Crystal, Space group, System, Theory, Result
ZrTi₂SnS₈, -, sheet, PW91, ionization potential 6.17 eV
Zn₃PSb, Pmm2, -, DFT (LDA), volume 20.1 Å³ per atom
HfZrNbN3, Imm2, +1.6% biaxial strain in the (001) plane, DFT-PBE, lattice constant a 3.246 Å; lattice constant b 4.570 Å; lattice constant c 9.503 Å; density 9.534 g/cm³; mean distance to the nearest neighbour 2.255 Å; shortest distance from Hf to its first shell of neighbours 2.229 Å
Ge3Si3N8, P3, +1% biaxial strain in the (11-20) plane, DFT-PBEsol, strain normal to the (11-20) plane -0.739 %